With HSE06, we obtain for Hg3F2 in Fdd2, #43 (remark: relaxed again to a b axis 12% longer than its try's) a maximum phonon frequency ω_max at Γ (HSE06, no NAC) of 320 cm-1, a dS/dΩ of the strongest Raman line with ω > 50 cm⁻¹ (HSE06) of 3288.5 10⁻⁹ per cm and steradian, a HSE06-calculated total Raman efficiency S_tot for shifts above 50 cm⁻¹ without LO lines of 4354.4 10⁻⁹ per cm and steradian, a fraction of the total integrated Raman intensity in the strongest peak (HSE06) of 76 % and a HSE06 Raman shift of the most intense line of 134 cm-1.
Calculations on CuGaTeS in Cc, #9 with HSE06 yield a maximum phonon frequency ω_max at Γ (HSE06, no NAC) of 328 cm-1, an integrated molar absorption coefficient of the strongest IR line at the HSE06 level of 264 km/mol per formula unit, a HSE06 total integrated infrared absorption intensity per unit volume of 9.70 km/mol per Å³, a HSE06 intensity of the strongest IR band as a share of the total IR intensity of 30 % and a frequency ω of the mode with the highest IR intensity at the HSE06 level of 328 cm-1.